First-principles data

## amorphous HfO2 surface bearing 6.7 OH groups per nm², reaction O-H* + Hf(NEtMe)4 → O-Hf(NEtMe)3* + HNEtMe (Hf(NEtMe)4 = tetrakis(ethylmethylamido)hafnium) at a full inhibitor layer of ethanol (bound by EtOH + OH* → C2H5O* + H2O; 5.9 per nm²), less one molecule per cell,, 1.19 nm² cell
r2SCAN+rVV10 results
remark: not checked against measurements; one patch of a glass that a learned potential made
transition-state energy relative to the separated reactants: 1.22 eV
shift of the transition-state energy by the inhibitor, inhibited less uninhibited surface, each at its best site: 3.38 eV
E(adsorbed products) − E(separated reactants): 0.29 eV
ΔE, separated reactants → separated products: 0.26 eV

## pristine (100) surface of TiN, reaction Ru(EtCp)2 → C14H17Ru* + H* (by C-H scission, on the surface's metal atoms; Ru(EtCp)2 = bis(ethylcyclopentadienyl)ruthenium) at a full inhibitor layer of octylphosphonic acid (bound by OctPO3H2 → PC8H18O3* + ½ H2; 5.0 per nm²), 1.78 nm² cell, gas at 10 Pa
transition-state theory on rev-vdW-DF2//r2SCAN+rVV10 results
remark: not checked against measurements; from a constrained structure, not a true saddle; with estimated vibrations
log10 of the probability of reaction per gas-surface collision at 250 °C: -34.8